First-principles data

| compound | case | theory | remark | result |
|---|---|---|---|---|
| amorphous indium-zinc oxide (2:1 In:Zn) | In atom (bonded to 5 O; 2.38 Å from the defect) at an O vacancy (charge +2; the missing O was bonded to 4 In and 1 Zn; nearest metals In at 2.3 Å, In at 2.3 Å, Zn at 2.4 Å, In at 2.4 Å and In at 2.5 Å) | LAK on r2SCAN geometries | such values missed their lab check, which had only other elements; a learned potential made the glass | nuclear quadrupole interaction constant C_Q(¹¹⁵In) 205 MHz |
| amorphous indium-zinc oxide (5:1 In:Zn) | In atom (bonded to 5 O at 2.07 to 2.20 Å), no defects, quench #3 | r2SCAN with semicore states | such values missed their lab check, which had only other elements; a learned potential made the glass; the sign means little, as η is near 1 | nuclear quadrupole interaction constant C_Q(¹¹⁵In) 143 MHz |
| amorphous InGaZnO_x (In/Ga/Zn molar ratio 10/1/1) | In atom (bonded to 5 O and 1 H; to 5 O without the defect; 2.08 Å from the defect) at interstitial H (charge -1; as H on metal; nearest metals Zn at 1.9 Å, Ga at 2.0 Å, In at 2.1 Å, In at 3.1 Å and In at 3.1 Å) | LAK on r2SCAN geometries | such values missed their lab check, which had only other elements; a learned potential made the glass; usually not the lowest form at this charge; the sign means little, as η is near 1 | nuclear quadrupole interaction constant C_Q(¹¹⁵In) -117 MHz |
| amorphous In-Ga-Zn oxide (In:Ga:Zn = 3:2:1) | In atom (bonded to 6 O at 2.12 to 2.40 Å), defect-free, quenched sample 3 | LAK on r2SCAN geometries | such values missed their lab check, which had only other elements; a learned potential made the glass | nuclear quadrupole interaction constant C_Q(¹¹⁵In) 158 MHz |
| amorphous In-Ga oxide (In:Ga = 2:1) | In atom (bonded to 5 O; 3.42 Å from the defect) at interstitial H (charge -1; as H on metal; nearest metals Ga at 1.6 Å, In at 2.5 Å, In at 2.8 Å, In at 3.0 Å and Ga at 3.2 Å) | r²SCAN | such values missed their lab check, which had only other elements; a learned potential made the glass; usually not the lowest form at this charge | nuclear quadrupole interaction constant C_Q(¹¹⁵In) -126 MHz; EFG asymmetry parameter η 0.85 |
| amorphous In-Ga oxide (In:Ga = 3:1) | In atom (bonded to 5 O and 1 H; to 6 O without the defect; 2.17 Å from the defect) at an O vacancy holding two H (charge +2; as one H on metal and a hydroxyl; the missing O was bonded to 3 In and 1 Ga; nearest metals Ga at 2.0 Å, In at 2.1 Å, In at 2.2 Å, In at 2.4 Å and In at 3.6 Å) | LAK on r2SCAN geometries | such values missed their lab check, which had only other elements; a learned potential made the glass | nuclear quadrupole interaction constant C_Q(¹¹⁵In) 213 MHz |